Al(Me-amd)I2* → AlI2* + Me-amd* on Al/Ni-terminated NiAl(110) (Me-amd: N,N'-dimethylacetamidinate) was studied in RPBE//rev-vdW-DF2 (remark: the reactant is unbound in this method, so this means little), where its activation barrier from the adsorbed reactant equals 0.44 eV. Within r2SCAN+rVV10//rev-vdW-DF2, cleavage of CCHCHCHC* into CHCHC* and CHC* on γ-TiAl(110) terminated by Al (remark: the same calculation in rev-vdW-DF2 missed its lab check; a much lower path may exist; the slab's lower magnetic state isn't used) is found to have an activation barrier from the adsorbed reactant of 1.50 eV. SiF3CH3(ads) → CH3(ads) + SiF3(ads) on NbSi2(10-12) with Si termination was studied in RPBE//rev-vdW-DF2 (remark: the surface itself rearranges; a much lower path may exist; DFT didn't follow the whole path), where its activation barrier from the adsorbed reactant equals 1.75 eV and its energy of the transition state relative to the gas-phase reactant equals 1.84 eV. Within optB88-vdW//rev-vdW-DF2, the reaction Al(dmap)I* → AlI* + dmap* on Al-terminated θ-CuAl2(001) (dmap: 1-dimethylamino-2-propoxide) (remark: the same calculation in rev-vdW-DF2 missed its lab check; DFT didn't follow the whole path) is found to have an activation barrier from the adsorbed reactant of 1.23 eV. Within rev-vdW-DF2, the reaction Ti(N(CH3)2)Cl2* → Ti(N(CH3)2)Cl* + Cl* on Si-terminated C54-TiSi2(111) (remark: this method missed its lab check) is found to have an activation barrier from the adsorbed reactant of 0.45 eV. Within optB88-vdW//rev-vdW-DF2, AlHCl(a) → AlH(a) + Cl(a) on the Ir(111) facet (remark: the same calculation in rev-vdW-DF2 missed its lab check; a bond is so stretched that an adsorbate may be little more than its pieces; the barrier may be far too high, as the path may not begin at the reactant's lowest pose) is found to have an activation barrier from the adsorbed reactant of 1.35 eV. Within rev-vdW-DF2, the reaction SiClCH3* → SiCH3* + Cl* on Ni/Si-terminated NiSi(111) (remark: this method missed its lab check) is found to have an activation barrier from the adsorbed reactant of 0.29 eV. Within optB88-vdW//rev-vdW-DF2, the reaction MoOBr* → MoBr* + O* on Mo(111) (remark: the same calculation in rev-vdW-DF2 missed its lab check) is found to have an activation barrier from the adsorbed reactant of 0.75 eV. the surface reaction OH(ads) → H(ads) + O(ads) on Ru(10-15) was studied in rev-vdW-DF2 (remark: this method missed its lab check), where its activation barrier from the adsorbed reactant equals 0.87 eV. Within RPBE//rev-vdW-DF2, the reaction Al(N(CH3)2)2Br* → Al(N(CH3)2)2* + Br* on Al/Sc-terminated Al3Sc(111) is found to have an activation barrier from the adsorbed reactant of 0.18 eV and an energy of the transition state relative to the gas-phase reactant of -0.39 eV. the reaction CHCHCCCHCHCC* → CCCHCHCC* + C2H2* on Al/Ir-terminated IrAl(110) was studied in rev-vdW-DF2 (remark: this method missed its lab check), where its activation barrier from the adsorbed reactant equals 1.46 eV. Within optB88-vdW//rev-vdW-DF2, cleavage of bromine from surface-bound SiBr2I, with SiBrI and Br both staying adsorbed, on TaSi2(10-12) terminated by silicon (remark: the same calculation in rev-vdW-DF2 missed its lab check) is found to have an activation barrier from the adsorbed reactant of 0.27 eV. the reaction Rh(CH3C(O)CHC(CH2)O)* → Rh* + CH3C(O)CHC(CH2)O* on Si-terminated MnP-type RhSi(011) (axes b < a < c) was studied in RPBE//rev-vdW-DF2, where its activation barrier from the adsorbed reactant equals 1.06 eV. Within optB88-vdW//rev-vdW-DF2, the reaction MoCpN* → MoN* + (Cp)* on Mo/N-terminated β-Mo2N(001) (remark: the same calculation in rev-vdW-DF2 missed its lab check; DFT didn't follow the whole path) is found to have an activation barrier from the adsorbed reactant of 0.90 eV. CH3CH(CH3)O(a) → CH3C(CH3)O(a) + H(a) on TiN(100)-N/Ti was studied in r2SCAN+rVV10//rev-vdW-DF2 (remark: the same calculation in rev-vdW-DF2 missed its lab check), where its activation barrier from the adsorbed reactant equals 1.38 eV. Within rev-vdW-DF2, the reaction TaCp(NH)(CO)* → TaCpN(CO)* + H* on N-terminated ε-TaN(10-11) (remark: this method missed its lab check) is found to have an activation barrier from the adsorbed reactant of 1.22 eV.